Calculated properties

Q: What does r2SCAN with HSE06's shift give for amorphous Sb33Te35Se32 (remark: a learned potential made the glass; this method missed its lab check)?
A: The refractive index at 1550 nm is 3.950.